| Crystal | System | Theory | Remark | Result |
|---|---|---|---|---|
| transition state of the gas-phase protolysis SnCl2 + CH3C(O)OH → Sn(CH3C(O)O)Cl + HCl | singlet path | ωB97X-D3(BJ) | - | absolute frequency of the imaginary mode 108 cm-1; Hirshfeld fragment charge (first reactant) 0.13 e |
| TS of the gas-phase oxygen-atom transfer Pt(PF₃)₃ + N₂O → PtO(PF₃)₃ + N₂ | triplet path, step 2 of 2 | ωB97X-D3(BJ) | - | absolute frequency of the imaginary mode 572 cm-1; Hirshfeld fragment charge (first reactant) 0.36 e; total spin population on the atoms of the first reactant 0.91 |
| the transition state of the gas-phase ligand exchange Ta(N(CH3)2)5 + AlH(CH3)2 → TaH(N(CH3)2)4 + Al(N(CH3)2)(CH3)2 | singlet path, step 2 of 2 | ωB97X-D3(BJ) | - | absolute frequency of the imaginary mode 109 cm-1; Ta–Al bond length (additional bond between the reactants) 2.87 Å; Ta-Al Mayer bond order (extra bond between the reactants) 0.16; N–Al bond length (additional bond between the reactants) 2.40 Å; N-Al Mayer bond order (extra bond between the reactants) 0.26; Hirshfeld fragment charge (first reactant) 0.20 e |
| the transition state of the gas-phase protolysis MoO2Cl2 + CH3CH2OH → MoO2(CH3CH2O)Cl + HCl | singlet path | ωB97X-D3(BJ) | - | absolute frequency of the imaginary mode 686 cm-1; Hirshfeld fragment charge (first reactant) -0.09 e |
| transition state of the gas-phase reaction Hf(CH3O)(MeCp)2(CH3) + Si(NH2)4 → Hf(CH3O)(MeCp)(CH3)(NH2) + Si(NH2)3(cyclo[C(CH3)CHCHCHCH]) | singlet path; second reactant: a molecular model of an amino group; surface modeled: silicon nitride | ωB97X-D3(BJ) | another of the model's groups binds in the highest saddle, which may lie too low | absolute frequency of the imaginary mode 20 cm-1; Hf–N bond length (additional bond between the reactants) 2.41 Å; Hf-N Mayer bond order (extra bond between the reactants) 0.47; Hirshfeld fragment charge (first reactant) -0.05 e |
| TS of the gas-phase oxygen-atom transfer RuCl₂(CO)₂ + N₂O → RuOCl₂(CO)₂ + N₂ | singlet path | ωB97X-D3(BJ) | - | absolute frequency of the imaginary mode 688 cm-1; Hirshfeld fragment charge (first reactant) 0.03 e |
| abstraction saddle point of the gas-phase reaction SnCl₄ + GeH₃ → SnCl₃ + GeH₃Cl | doublet path | ωB97X-D3(BJ) | - | absolute frequency of the imaginary mode 284 cm-1; Sn–Ge bond length (additional bond between the reactants) 5.08 Å; Sn-Ge Mayer bond order (extra bond between the reactants) 0.12; Hirshfeld fragment charge (first reactant) -0.10 e; total spin population on the atoms of the first reactant 0.38 |